Computed values

Compound & Space group & Case & Method & Remark & Result & measured \\
\hline
VNbTi$_{2}$Si$_{8}$ & No. 21 & - & PBE & doubtful: it includes the strain energy of another functional's geometry & energy of mixing from TiVSi4 and TiNbSi4 in the F222 structure 2.102 meV/atom & - \\
InCuSe$_{2}$ (100) surface & No. 31 & 4.1 Å film & HSE06 & - & calculated smallest direct gap 1.359 eV & bulk InCuSe2 (chalcopyrite, I-42d): band gap 1.02 eV (300 K) \\
BiRb$_{3}$ (0001) surface & No. 194 & 11.6 Å film & PET-OMat-S (machine-learned potential) & - & surface energy 0.13 J/m2 & - \\
Ni$_{3}$Fe$_{2}$ & No. 166 & point defect $\mathrm{V_{Ni}}^{0}$ (next to 12 Ni), 35-atom cell, Ni-rich & PBE & - & formation energy 1.55 eV & - \\